Calculated properties

* monoclinic HfO2 (P21/c), Al on Hf's site next to N on O's site: DFT (r2SCAN) (remark: Al_Hf–N_O(+4) has rearranged away from the named sites) pair binding energy (Al_Hf⁰ + N_O⁴⁺ ⇌ (Al_Hf–N_O)⁴⁺, positive if bound) 3.02 eV